TASK predicts that hydrogen interstitial close to the amorphous Al$_2$O$_3$/amorphous In$_3$GaZn$_2$O$_8$ interface (amorphous In$_3$GaZn$_2$O$_8$ layer, 0.5 Å away from interface 1, bonded to 1 oxygen when the charge is +1, and to 1 indium and 1 zinc when it is -1) (remark: one site in one model; shallow levels aren't counted; its depth differs with its charge) has a stable charge state across the a-In$_3$GaZn$_2$O$_8$ band gap of 1 e.